DFT results

According to r2SCAN, Pb3Zr2TiO9 [Cm, No. 8] has a Ti quadrupolar coupling magnitude of 15.7 MHz and a highest NQR transition frequency for Ti of 3.36 MHz.